compound & space group & functional & formation energy relative to the convex hull [meV/atom] & cohesive energy [eV/atom] & theoretical density [g/cm3] & spin-orbit-corrected formation energy per atom [eV/atom] & lab value \\
\hline
K$_{2}$ReH$_{9}$ (potassium rhenium hydride) & P-62m & DFT (r2SCAN) & 0.0 & 2.85 & 3.16 & -0.319 & density = 3.07 g/cm³ \\